Simulation summary

When Be3Fe2B (R-3m) is calculated with Meep, on r2SCAN, the wire-grid polarizer extinction ratio at 248 nm is 29.6 dB and the WGP transmittance at 248 nm is 44 %.